Simulation summary

Compound	System	Method	Remark	Result
fluorinated bixbyite In2O3(111) with 3.4 F/nm²	reaction In* + 3 F* + 3 H2(g) → In vacancy + InH3(g) + 3 HF(g) at a top In atom (originally bonded to 3 O and 3 F), 1.78 nm^2 surface supercell	HSE06-D3(BJ)//r2SCAN+rVV10	r2SCAN+rVV10 missed its lab check on which materials etch	overall reaction energy, normalised to the number of atoms removed 6.96 eV
reaction H2* + O* → OH* + H* on Si-terminated hexagonal MoSi2(10-11)	-	RPBE//rev-vdW-DF2	-	activation energy relative to the separately adsorbed reactants 0.96 eV
Gd,Nb co-doped antipolar orthorhombic Pbca ZrO2 with 3.12% Gd and 3.12% Nb on the cation sites	stress-free, Zr30GdNbO64 SQS supercell, one configuration	r2SCAN meta-GGA	not checked against measurements	smallest pseudocubic lattice constant 5.052 angstrom; second-longest pseudocubic lattice parameter 5.105 angstrom; longest pseudocubic lattice parameter 5.274 angstrom
step with initial state cyclo[CCHCH(O)CHCHCH]* and final state CHCCHCHCHCHO* on Ru (0001)	-	r2SCAN+rVV10//rev-vdW-DF2	not checked against measurements	reaction energy for separately adsorbed reactants and products -0.77 eV